* Ni₁₄MnNb [P4/mmm]: r²SCAN resistivity times mean free path along worst axis 17.6 ×10⁻¹⁶ Ω m², spin polarisation of current 47 %
* TaNbMo2B4 [Amm2]: r²SCAN resistivity times mean free path along worst axis 12.0 ×10⁻¹⁶ Ω m²
* Au₆Ag₂Pt [C2/m]: r²SCAN resistivity times mean free path along worst axis 11.5 ×10⁻¹⁶ Ω m²
* ZnNi₂Ce₂ [Immm]: r²SCAN resistivity times mean free path along worst axis 31.9 ×10⁻¹⁶ Ω m²
* PdNi [Pmma]: r²SCAN resistivity times mean free path along worst axis 11.4 ×10⁻¹⁶ Ω m², spin polarisation of current 48 %
* Ni₄TiZr₂As₄ [Pm]: r²SCAN resistivity times mean free path along worst axis 185 ×10⁻¹⁶ Ω m²
* Cu₂Pd₃Sc₂ [C2/m]: r²SCAN resistivity times mean free path along worst axis 18.5 ×10⁻¹⁶ Ω m²
* Ni₁₂CrGe₃ [P4/mmm]: r²SCAN resistivity times mean free path along worst axis 39.2 ×10⁻¹⁶ Ω m², spin polarisation of current 21 %
* Zn₆Mg₃Ba₂ [Cmmm]: r²SCAN resistivity times mean free path along worst axis 24.6 ×10⁻¹⁶ Ω m²
* Zr₂PS [R3m]: r²SCAN resistivity times mean free path along worst axis 14.2 ×10⁻¹⁶ Ω m²
* PdZr2Se6 [C2/m]: r²SCAN+rVV10 resistivity times mean free path along worst axis 941 ×10⁻¹⁶ Ω m²
* SrCu4Ga4 [I4/m]: r²SCAN resistivity times mean free path along worst axis 46.5 ×10⁻¹⁶ Ω m²
* Sn₂Rh₃Mg₂ [R3m]: r²SCAN resistivity times mean free path along worst axis 21.0 ×10⁻¹⁶ Ω m²
* AlMo₂V₅ [I4/mmm]: r²SCAN resistivity times mean free path along worst axis 10.5 ×10⁻¹⁶ Ω m²
* IrNi₉Ge₂ [P4/mmm]: r²SCAN resistivity times mean free path along worst axis 20.4 ×10⁻¹⁶ Ω m², spin polarisation of current 45 %
* CoSe₅ [P2/m]: r²SCAN resistivity times mean free path along worst axis 71.4 ×10⁻¹⁶ Ω m²